Simulation summary

(100)-oriented O4 Ru1 W1 surface [Cmmm], 10.2 Å film
functional: LDA
remark: doubtful: it includes the strain energy of another functional's geometry
surface energy σ: 1.99 J/m^2

(010)-oriented Be2 S1 Se4 Zn3 surface [Cm], 5.7 Å film
functional: PET-MAD-S 1.6+D3(BJ) (machine-learned potential)
surface energy σ: 0.64 J/m^2